Computed values

hybrid DFT (HSE06) run on V_O defect in amorphous In-Ga oxide, In/Ga = 1/1, 5-site average, 3 In + 1 Ga around O (remark: a learned potential made the glass; not checked against measurements) finished: lowest single-hop barrier (charge +2, the vacancy moves) = 0.65 eV